{"compound": "amorphous indium gallium zinc oxide with an atomic ratio of In:Ga:Zn = 2:1:1", "system": "O atom (bonded to 4 In; 3.11 Å from the defect) at an O vacancy (charge 0; the missing O was bonded to 3 In and 1 Zn; nearest metals Zn at 1.5 Å, In at 2.1 Å, In at 2.1 Å, In at 2.6 Å and In at 3.5 Å)", "method": "HSE06 on r2SCAN geometries", "remark": "such values missed their lab check; a learned potential made the glass; it may ionize in a larger cell; the sign means little, as η is near 1", "quadrupole coupling C_Q of ¹⁷O [MHz]": -2.33}
{"compound": "the gas-phase protolysis MoCp2Cl2 + N2H4 → Mo(NH2NH)CpCl2 + CpH", "method": "ωB97X-D3(BJ)", "transition-state entropy at 298 K and 1 bar (relative to the separated reactants, triplet path, step 1 of 2) [J/(mol K)]": -171.0, "zero-point contribution to the transition-state enthalpy (relative to the separated reactants, triplet path, step 1 of 2) [kJ/mol]": -1.7}
{"compound": "reaction Sc(Me-amd)Cp2(g) + SiH3CH3(g) → ScSi(s) + 5/2 CpH(g) + 3/2 HCN(g) + 9/4 H2(g) + 1/4 N2(g) + CH4(g)", "system": "Me-amd: N,N'-dimethylacetamidinate", "method": "RPBE//rev-vdW-DF2", "remark": "this method missed its lab check, putting depositions too far uphill", "electronic reaction energy [eV]": 4.43, "reaction free energy with each gas at 1 bar (200 °C) [eV]": 0.36, "reaction free energy with each gas at 1 bar (300 °C) [eV]": -0.37, "reaction free energy with each gas at 1 bar (400 °C) [eV]": -1.10}
{"compound": "monoclinic ZrO2", "space_group": "P21/c, no. 14", "system": "Fe_{Zr} center, total magnetization (μB): 5 for q = -1, 4 for q = -2", "method": "r2SCAN + one-dimensional multiphonon theory with HSE06 coupling", "remark": "from an extrapolated curve; such values missed their lab check badly, and real capture can be far faster", "direct multiphonon capture cross-section at 300 K (electron capture at charge -1) [cm²]": 9.3e-19}
{"compound": "gaseous Al(CH2SiMe3)Cl2", "system": "name: dichloro(trimethylsilylmethyl)aluminium", "method": "binary-encounter-Bethe (BEB) theory on Hartree-Fock orbitals with an ωB97M-V threshold", "remark": "this method missed its lab check", "peak total electron-impact ionization cross section [Å²]": 22.7}
{"compound": "bare amorphous Al2O3", "system": "surface Al atom (bonded to 4 O; 2.4 Å below the adsorbate-free surface's top heavy atom) beside intact adsorbed AlCl3, coverage 0.90 per nm²", "method": "HSE06 ΔSCF on r2SCAN+rVV10 geometries", "remark": "its lab check passed, but had no case like this; one small patch, and a learned potential made the glass; partly dissociated, with a bond stretched by over 18%; a bond of the surface opens", "core-level Al 2p3/2 binding-energy shift (relative to the substrate's own line) [eV]": 0.61}
{"compound": "perovskite PbTiO3", "system": "(110) film at +2% biaxial strain, space group P1", "method": "HSE06 on r2SCAN+rVV10 geometries", "remark": "not checked against measurements", "calculated band gap [eV]": 3.2}
{"compound": "the reaction Rh(EtCp)(chd)(g) + 14 H2O(g) → Rh(s) + C6H6(g) + 7 CO2(g) + 39/2 H2(g)", "system": "chd: 1,3-cyclohexadiene", "method": "ωB97M-V with measured sublimation enthalpies", "remark": "this method missed its lab check", "reaction enthalpy at 298 K [eV]": 5.53}
{"compound": "gas-phase ligand-exchange reaction TaH2Br3 + BH3 → TaH3Br2 + BH2Br", "method": "collision-limit rate theory on ωB97M-V//ωB97X-D3(BJ)", "remark": "not checked against measurements; no saddle was found, and the real rate may be far lower; the pair may be trapped as a complex", "log10 of an upper bound on the reaction probability per collision (100 °C, high-pressure limit)": -7.1, "log10 of an upper bound on the reaction probability per collision (200 °C, high-pressure limit)": -5.3, "log10 of an upper bound on the reaction probability per collision (300 °C, high-pressure limit)": -4.1, "log10 of an upper bound on the reaction probability per collision (400 °C, high-pressure limit)": -3.3}
{"compound": "Al2O3 on Al0.25Ga0.75N(0001)", "system": "Al atom (bonded to 4 O at 1.73 to 1.81 Å; 2.2 Å from the defect's centre; 2.6 Å into the amorphous Al2O3 from the interface at the Ga face (0001) of Al0.25Ga0.75N) at an O vacancy (charge +2; 3.0 Å into the amorphous Al2O3 from the interface at the Ga face (0001) of Al0.25Ga0.75N) in a stack", "method": "r2SCAN ΔSCF on HSE06 geometries", "remark": "atoms' shifts narrowly missed their lab check; one small model of the interface; the glass has partly ordered; the frozen core made Al's shifts 12% off in test molecules", "core-level Al 2p binding-energy shift (relative to the same atom without the defect) [eV]": 1.08}
{"compound": "reaction 5 HfSi(s) + Si2Cl6(g) → 7/2 HfSi2(s) + 3/2 HfCl4(g)", "method": "RPBE//rev-vdW-DF2", "remark": "this method missed its lab check, putting depositions too far uphill", "electronic reaction energy [eV]": -2.02, "reaction free energy with each gas at 1 bar (200 °C) [eV]": -2.56, "reaction free energy with each gas at 1 bar (300 °C) [eV]": -2.65, "reaction free energy with each gas at 1 bar (400 °C) [eV]": -2.75}
{"compound": "β-Si3N4(0001) with 6.0 F and 6.0 NH per nm²", "system": "C atom (bonded to 3 H and Al; one of 2 alike) of intact adsorbed AlMe2Cl, θ = 0.67 nm⁻²", "method": "HSE06 ΔSCF on r2SCAN+rVV10 geometries", "remark": "its lab check passed, but had no case like this", "core-level C 1s binding energy (from the vacuum level of the adsorbate-free surface, calibrated to one measured line) [eV]": 288.52}
{"compound": "Zr", "space_group": "P63/mmc, no. 194", "system": "Au_{Zr} center", "method": "r2SCAN", "magnetic moment of Au [μB]": 0, "relaxation volume [Å³]": -9.9, "shortest Au-Zr distance [Å]": 3.13}
{"compound": "hydroxylated MgO(111), with 13.1 bridging OH per nm²", "system": "Cl atom (in Cl3Ti; bonded to Ti; accepting an H bond from O; Cl-Ti 2.46 Å) of the adsorbed product of the step O-H* + TiCl4 → O-TiCl3* + HCl, coverage 1.09 per nm²", "method": "PBEsol ΔSCF on r2SCAN+rVV10 geometries", "remark": "its lab check passed, but had no case like this; the product may have lower forms", "core-level Cl 2p3/2 binding energy (from the vacuum level of the adsorbate-free surface, calibrated to one measured line) [eV]": 200.64}
{"compound": "amorphous Na2Si2O5 network", "system": "one N2 molecule, energetically preferred site in one glass model, centered 2.92 Å from the nearest atom of the unperturbed network, closest approach N–Na at 2.46 Å, guest at rest", "method": "r2SCAN+rVV10", "remark": "a learned potential made the glass; bonds of the glass change", "harmonic wavenumber of the guest with the glass held still (highest mode) [cm-1]": 2500, "harmonic wavenumber of the guest with the glass held still (2nd highest mode) [cm-1]": 180, "harmonic wavenumber of the guest with the glass held still (3rd highest mode) [cm-1]": 170, "harmonic wavenumber of the guest with the glass held still (4th highest mode) [cm-1]": 160, "harmonic wavenumber of the guest with the glass held still (5th highest mode) [cm-1]": 100, "harmonic wavenumber of the guest with the glass held still (6th highest mode) [cm-1]": 60}
{"compound": "amorphous indium gallium zinc oxide with an atomic ratio of In:Ga:Zn = 1:3:6", "system": "hydroxyl's H at interstitial H (charge -1; with two electrons trapped on metals)", "method": "r2SCAN", "remark": "such values missed their lab check, which had only other elements; a learned potential made the glass; some sites may ionize in a larger cell; some sites include a lasting rearrangement of the glass; most sites are probably less stable than at charge +1", "size of the quadrupole coupling C_Q of ²H (mean over the 3 sites where its O is bonded to 1 In and 2 Zn) [MHz]": 0.245, "size of the quadrupole coupling C_Q of ²H (mean over the 4 sites where its O is bonded to 2 Zn) [MHz]": 0.256, "size of the quadrupole coupling C_Q of ²H (mean over the 4 sites where its O is bonded to 3 Zn) [MHz]": 0.261}
{"compound": "niobium silicide (NbSi2)", "space_group": "P6222, no. 180", "system": "vacancy-assisted Cu migration, replacing niobium, with a niobium-site vacancy as its partner", "method": "PBEsol on r2SCAN geometries", "remark": "not checked against measurements; an upper bound; activation energies built on it missed their lab check", "migration barrier (in all three dimensions) [eV]": 4.51, "top of the highest hop in which the guest moves (above the lowest guest-vacancy pair) [eV]": 4.32}
{"compound": "zirconium nitride (ZrN)", "space_group": "Fm-3m, no. 225", "system": "diffusion of interstitial Sb", "method": "r2SCAN", "Bader charge of Sb (at the transition state) [e]": 0.02, "magnetic moment of Sb (at the transition state) [μB]": 0, "relaxation volume (at the transition state) [Å³]": 36.8, "shortest Sb-N distance (at the transition state) [Å]": 2.02, "shortest Sb-Zr distance (at the transition state) [Å]": 2.43}
{"compound": "cobalt silicide (CoSi2)", "space_group": "Fm-3m, no. 225", "system": "O at a vacancy trap on the Si sublattice, O coordination: 1 Si + 2 Co", "method": "r2SCAN", "remark": "rough, from a coarse k-mesh", "relaxation volume [Å³]": 2.8}
{"compound": "O interstitial near the amorphous ZrO2/amorphous Al2O3 interface", "system": "in a-ZrO2, 4.3 Å from interface 1, nearest neighbours 1 O + 2 Zr (q = +2) and 3 Zr (q = -2)", "method": "HSE06", "remark": "one site in one model; a metastable level; its depth differs with its charge; this method missed its lab check; includes rebonding", "vertical level above valence band of amorphous ZrO2 (charge -1 to -2) [eV]": 3.36, "relaxation energy after the vertical transition (charge -1 to -2) [eV]": 1.82, "mass-weighted displacement ΔQ between the charge states (-1/-2) [amu^½ Å]": 16.5}
{"compound": "F-terminated m-ZrO2(-111) (18.0 F nm⁻²)", "system": "reaction Zr* + 4 F* + SiH4(g) → Zr vacancy + ZrHF3(g) + SiH3F(g) at a top Zr atom (originally bonded to 6 F; already out on the surface, 6.4 Å from its lattice site), 1.33 nm² supercell with the surface rebuilt", "method": "HSE06-D3(BJ)//r2SCAN+rVV10", "remark": "r2SCAN+rVV10 missed its lab check on which materials etch; the surface has many rebuilt forms, and lower ones may exist; the surface is metastable, as it has a lower form", "overall reaction energy per atom removed [eV]": 3.52}
{"compound": "magnesium-doped HfO2 in the polar Pca2_1 phase, Mg on 6.25% of cation sites with compensating V_O on 3.12% of O sites", "system": "(001) thin film, in-plane biaxial strain -2%, one Hf30Mg2O62 quasirandom supercell, homogeneous ferroelectric switching along the Pbcm path in which O²⁻ penetrates the cation planes", "method": "r2SCAN+rVV10", "volume per cation site (at the transition state) [Å³]": 32.03, "calculated band gap (at the transition state) [eV]": 3.7}
{"compound": "cleavage of the Si–O bond by H3PO4 in water for the SiH(GeH3)2-OH cluster model of SiGe", "system": "direct reaction in 1 M etchant without forming an adduct, 3 extra explicit solvent waters", "method": "PBE0-D3(BJ)/SMD//B3LYP-D4", "remark": "this method missed its lab check", "Gibbs energy barrier at 25 °C (largest rise from the reactants or any minimum reached first) [kJ/mol]": 57.0, "log10 of the Eyring rate per bond in s⁻¹ (25 °C, 1 mol/L of etchant)": 2.8}
{"compound": "zinc oxide (ZnO)", "system": "V_{O}-Ga_{Zn}, total magnetization (μB): 1 for q = +2, 0 for q = +1", "method": "HISS", "remark": "one charge is never the lowest (negative U); the pair isn't bound at some charges; such values missed their lab check", "emission width at 0 K (electron capture at charge +2) [eV]": 0.38}
{"compound": "zinc-blende ZnSe", "space_group": "F-43m", "system": "Li on Zn's site, charge -1, Td symmetry, local vibrational mode: the only one, 3-fold degenerate", "method": "r2SCAN", "share of the mode's kinetic energy (on the defect's Li)": 0.94}
{"compound": "Ge", "system": "F_{i}-F_{i}, at the measured lattice, charge 0, C2h symmetry, local vibrational mode: the highest of 4, shared by the defect's F and F", "method": "RPBE", "remark": "the cell may be too small", "harmonic wavenumber (64-site cell, one k-point) [cm-1]": 402}
{"compound": "decomposition of adsorbed Hf(HI)(NH)I3 to adsorbed Hf(NH)I3 and adsorbed HI on Hf/N-terminated HfN(100)", "method": "harmonic transition-state theory on rev-vdW-DF2", "remark": "this method missed its lab check on barriers; freeing the products takes more than this barrier; a reactant or product has no intact minimum", "log10 of the forward rate constant in s⁻¹ (200 °C)": 10.5, "log10 of the forward rate constant in s⁻¹ (300 °C)": 10.8, "log10 of the forward rate constant in s⁻¹ (400 °C)": 11.1}
{"compound": "2H-MoS2 (P63/mmc) substitutionally doped with tellurium to 7.7×10²⁰ cm⁻³ (2.08% of the sulfur sites)", "system": "bulk layered structure, periodically repeated neutral impurities, r2SCAN+rVV10 lattice of the pure host, spin-orbit coupling not included", "method": "HSE06 on r2SCAN+rVV10 geometries", "remark": "not checked against measurements", "number of free carriers per dopant in the host's bands": 0.00, "calculated band gap of the undoped host [eV]": 1.489, "calculated gap between the doped cell's filled and empty bands (at the sampled k-points) [eV]": 1.420}
{"compound": "clean In2O3(111) (bixbyite, space group Ia-3)", "system": "C atom (bonded to 2 H, N and C; C-N 1.46 Å, C-C 1.53 Å; one of 3 alike) of intact adsorbed Hf(NEtMe)4, θ = 0.56 nm⁻²", "method": "r2SCAN+rVV10", "shortest bond length C-H [Å]": 1.09, "longest bond length C-H [Å]": 1.10, "height above the adsorbate-free surface's top heavy atom [Å]": 4.1}
{"compound": "Ni(TMEDA)Cl2* + AlI3* → Ni(TMEDA)Cl* + AlClI3* on Al-terminated NiAl(100)", "system": "tmeda: tetramethylethylenediamine", "method": "RPBE//rev-vdW-DF2", "remark": "this method puts whole depositions too far uphill; an adsorbate has partly split", "reaction energy (each species adsorbed separately) [eV]": -0.38}
{"compound": "bare (111) face of Al", "system": "one impact of a neutral 25 eV Ar atom, 0° off normal, aimed 0.1 Å from the uppermost Al, initial line of flight 0.10 Å from top Al and 1.54 Å from Al at depth 2.5 Å, T_sub = 0 K, depth w.r.t. the uppermost host atom (+ below, − above)", "method": "r2SCAN molecular dynamics", "remark": "one trajectory, not a mean", "distance from the projectile to its nearest atom (at 1.2 fs) [Å]": 3.87, "distance from the projectile to its nearest atom (at 7.1 fs) [Å]": 3.22, "distance from the projectile to its nearest atom (at 13 fs) [Å]": 2.58, "distance from the projectile to its nearest atom (at 19.1 fs) [Å]": 1.95, "distance from the projectile to its nearest atom (at 26 fs) [Å]": 1.51, "distance from the projectile to its nearest atom (at 27.5 fs) [Å]": 1.53}
{"compound": "polar o-HfO2 co-doped on the cation sublattice with Sc (6.25%) and Mo (3.12%)", "system": "zero stress, one Hf29Sc2MoO64 SQS supercell, coherent switching, oxygen moving across the cation planes, Pbcm pathway", "method": "r2SCAN", "remark": "not checked against measurements", "switching barrier [meV per formula unit]": 174.9, "energy of the reversed state relative to the start, with the dopants left in place [meV per formula unit]": 2.3, "spontaneous polarization (half the charge switched along c) [μC/cm²]": 70.1}